Computed values

CsRbInBiI6 (F-43m) | r²SCAN-L (remark: doubtful: the cell and its end members may not have kept one structure) | formation energy referenced to the Fm3̄m phases of Cs₂InBiI₆ and Rb₂InBiI₆: 0.058 meV per atom